Calculated properties

NH2NH on PF3/Mo(110) at a precoverage of 3.6 PF3/nm², periodic surface cell of 1.12 square nanometres by r²SCAN+rVV10//rev-vdW-DF2 (remark: the same calculation in rev-vdW-DF2 missed its lab check on clean surfaces) → formation energy relative to NH3(g) and H2(g) -0.64 eV, ΔE_ads relative to the clean surface (positive = weaker adsorption) -0.29 eV